HfTa2Nb3N6 in P-6m2, Ti substituting for Ta, 1 in 8 | N12 (remark: doubtful: it includes the strain energy of another functional's geometry) | ΔE_sub -1.1 eV
Al5PAsSb3 in No. 160, Ge atom occupying an Al lattice site (Ge_Al) (next to 3 P and 1 Sb), 1 in 20 | DFT (LDA) (remark: doubtful: it includes the strain energy of another functional's geometry) | ΔE_sub 1.5 eV
La2Pd3AuP4 in No. 21, Te atom occupying a P lattice site (Te_P) (site 2 of 3), 1 in 12 | DFT-r2SCAN | ΔE_sub 1.3 eV
Cd2HgZnTe4 in No. 160, Al atom occupying a Hg lattice site (Al_Hg), 1 in 4 | DFT-r2SCAN (remark: doubtful) | ΔE_sub 0.1 eV
WMo5Al2 in P-4m2, Ti substituting for W, 1 in 4 | DFT-r2SCAN | ΔE_sub -0.7 eV
Zr2TiSe3Te3 in Cm, Bi substituting for Se (next to 3 Zr), 1 in 9 | r2SCAN+D3(BJ) | ΔE_sub 2.6 eV
MgLa2Al7 in No. 115, Cd atom occupying an Al lattice site (Cd_Al) (site 1 of 5), 1 in 28 | PET-OMat-S (machine-learned potential) | ΔE_sub -0.1 eV
In4NP2As in No. 6, Se atom occupying an As lattice site (Se_As), 1 in 4 | GAM (remark: doubtful: it includes the strain energy of another functional's geometry) | ΔE_sub -0.9 eV
Sc2RhPd in No. 123, Li atom occupying a Pd lattice site (Li_Pd), 1 in 8 | MACE-MPA-0 (machine-learned potential) | ΔE_sub 1.7 eV
Y5PtSe4 in No. 69, Te atom occupying a Se lattice site (Te_Se) (site 1 of 2), 1 in 12 | DFT-r2SCAN | ΔE_sub 1.3 eV
Cd6S4SeTe in P1, Mn substituting for Cd (next to 2 S, 1 Se and 1 Te), 1 in 12 | PET-OMat-S (machine-learned potential) | ΔE_sub 0.3 eV
Au7AgIn2Sn2 in No. 12, Bi atom occupying a Sn lattice site (Bi_Sn), 1 in 4 | DFT-HSE06 (remark: doubtful) | ΔE_sub 0.1 eV
silver indium telluride in No. 122, Hf atom occupying an Ag lattice site (Hf_Ag), 1 in 10 | WC (remark: doubtful: it includes the strain energy of another functional's geometry) | ΔE_sub 1.2 eV
Y4SbBi3 in P2/c, As substituting for Bi (site 3 of 3), 1 in 12 | DFT-HSE06 | ΔE_sub -1.0 eV
BaSrPtGe in No. 160, Ga atom occupying a Ge lattice site (Ga_Ge), 1 in 7 | DFT-HSE06 | ΔE_sub 0.2 eV
In2SnBi2 in No. 12, Tl atom occupying an In lattice site (Tl_In) (2-fold site), 1 in 12 | DFT-r2SCAN | ΔE_sub -0.1 eV